Computed values

Task: estimate the DFT (r2SCAN) result for the (11-20) surface of AcCuTeO6 (space group P312) (10.4 Å film).
Answer: electron affinity 6.04 eV